Calculated properties

formula  symmetry  case  functional  remark  electron work function [eV]
FeCoAl2 (110) surface  No. 225  10.0 Å slab  LDA  -  5.0
C14 Laves phase CaCd2 (10-10) surface  -  15.4 Å slab  HSE06  -  3.2
Nb2IrCo3  P63/mmc  (10-10) surface, 4.1 Å film  LDA  -  4.0
Zr2NbIn (110) surface  No. 123  9.9 Å slab  r2SCAN  -  4.3
Rh3CuZn2  -  (010) slab, film thickness ~13 Å, {110}-oriented with respect to the parent cubic axes  HSE06  -  4.9
ZrSnTeS3  -  two-dimensional crystal  MS-B86bl  doubtful  5.5
RbCrSe2 (11-20) surface  No. 166  5.7 Å slab  r2SCAN  -  3.5
Ga4TeSeS2  -  Vac(Ga)^× center (next to 1 Ga, 2 S and 1 Se) in a sheet, periodic cell with 32 atoms  PBEsol  doubtful  6.0